Calculated properties

compound & symmetry & system & theory & density of states N(E) averaged over approximately E$_F$ ± 0.2 eV [states/eV per atom] \\
\hline
TiNi$_2$Al$_3$ & P-3m1 & (10-10) surface, thickness t = 7.2 Å & r²SCAN+rVV10 & 0.852 \\
Nb$_4$TiN$_5$ & I4/mmm & - & PBE & 0.459 \\